DFT results

NaMnCrO₄ (space group Imma, no. 74)
functional: r2SCAN+U
magnetization M: 0.9 Bohr magnetons per atom

YPdBr6 (space group P-1)
functional: r2SCAN+rVV10
E_form: -1.1 eV per atom